{"compound": "WMo₃S₅Se₃", "space_group": "Pm, No. 6", "method": "r2SCAN+rVV10", "hole conductivity effective mass (directional harmonic mean) [mₑ]": 0.823}